Computed values

compound	case	method	remark	most stable charge state for EF at the valence band maximum of monolayer MoS2 [e]	thermodynamically stable charge state q at EF = Ec of monolayer MoS2 [e]
near-interface V_S, amorphous HfO2 on 1L MoS2	distance 1.5 Å from interface 2 into the MoS2 monolayer, site bonded to 3 Mo atoms	HISS	one site in one model; shallow levels aren't counted; a broken-symmetry spin state	1	-2
two-Al-backed O dangling-bond trap near the amorphous Al2O3/single-layer MoS2 interface	d_int = 2.0 Å (in a-Al2O3, from interface #2)	TASK	one site in one model; shallow levels aren't counted	0.00	-1
an S vacancy with added 2 F near the interface of amorphous SiO2 on monolayer MoS2	1.5 Å into the monolayer MoS2 from interface 1	r²SCAN+rVV10	one site in one model; shallow levels aren't counted; a nearby site is lower; a lower state of another sort isn't counted; the defect moves or rebonds away from this site; includes a wider rearrangement of the stack	0.00	-1